With PBEsol, we obtain for Cs2ReF6 [P-3m1] (-1.5% biaxial strain in the (0001) plane) a magnetic moment per atom of 0.33 μ_B/atom.

Calculations on FeWO4 [P-1] with HSE06 yield a magnetic moment per atom of 0.67 μ_B/atom.